Simulation summary

compound	case	functional	remark	result
clean TiN(100)	reaction HfCl4 → HfCl3* + Cl*, simulation cell cross-section 1.16 nm²	optB88-vdW//r²SCAN+rVV10	r2SCAN+rVV10 missed its lab check on barriers	activation barrier relative to the adsorbed state 1.51 eV; transition-state energy referenced to the reactants at infinite separation -1.84 eV
Si(100)-(2×1), with one H on each dimer atom	reaction Si-H* + SiMe3(NEt2) → Si-SiMe3* + HNEt2 (ligand exchange on a hydrogen-ended surface), 1.18 nm² cell	r²SCAN+rVV10	not checked against measurements	E_a from the adsorbed state 1.23 eV; apparent barrier referenced to separated reactants 0.68 eV; E_a,rev (from adsorbed products) 0.95 eV; overall activation energy, largest rise from any state to a later one, with desorption included 1.23 eV